DFT results

Compound  Symmetry  System  Theory  Calculated minimum direct band gap [eV]  measured
Cs2Cu2TiSe4  P42/mcm  at 1 GPa  r2SCANh  2.454  -
orthorhombic AlGa2Sb3  Imm2, #44  -  PBE  0.209  -
monoclinic LiNbO3  C2/m, #12  -  HSE06@PBE  5.731  LiNbO3 (R3c): smallest direct gap 4.3 eV (single crystal, 298 K, direct transition)
orthorhombic Ba2O6SnTi  Amm2, #38  uniaxial ε_[001] = +2.4%, ε⊥ = 0  AM05  2.464  -
tetragonal ordered RbBr0.5Cl0.5  P4/mmm, #123  in the unit cell of Cs2BrCl  PBE0@PBE  5.990  -
rhombohedral AgLaO2  R-3m, #166  at p = 10 GPa  GW (G₀W₀@PBE)  3.734  -
trigonal Ge2Sc2Te5  P-3m1, #164  +2.4% biaxial strain parallel to (0001), zero out-of-plane strain  PBE  0.780  -
tetragonal ordered ZnSe0.5Te0.5  P-4m2, #115  -  GW (G₀W₀@PBE)  1.438  ZnSe0.5Te0.5 (alloy, F-43m): band gap 2.3 eV